Computed values

compound & system & theory & remark & result \\
\hline
bare Si(100) slab with p(2×2) dimer buckling & - & HSE06 ΔSCF on r²SCAN+rVV10 geometries & - & core-level Si 2p3/2 binding energy (interior line, about 4 Å deep, from the vacuum level, calibrated to one measured line) 104.29 eV \\
aqueous reaction HF + H8O12Si4 (SMILES O[Si]1(O)O[Si](O)(O)O[Si](O)(O)O[Si](O)(O)O1) → Si(OH)3(OSi(OH)2(OSi(OH)2(OSiF(OH)2))) & undissociated molecules at 1 mol/L in pure water, no explicit solvent & PBE0-D3(BJ)/SMD//B3LYP-D4 & checked against only a few measurements; the continuum hydrates HF too weakly & Gibbs energy of reaction at 25 °C -16.8 kJ/mol \\
[Nb(C$_6$H$_5$O$_7$)(OH)$_3$]⁻ in aqueous solution & distorted octahedral, singlet, ligand bound by 1 alcohol O and 2 carboxyl O, protonated at carboxyl O; ligand, in any protonation state: citrate & B3LYP-D4/C-PCM with no outer waters & - & highest harmonic wavenumber 3800 cm-1 \\
anatase TiO2 with 1 Hf for Ti in 8 formula units & (001) film at +2% biaxial strain, space group P2, the ideal anatase cell's axes a ≤ b, single domain at 0 K and fixed strain & DFT (PBEsol) & the same calculation in r2SCAN+rVV10 missed its lab check; the cell is polar, so this may be a frozen ferroelectric's response & mean static permittivity 75.6; static permittivity normal to the film 34.5; static permittivity along a 96.1; static permittivity along b 96.1; static permittivity along c 34.6 \\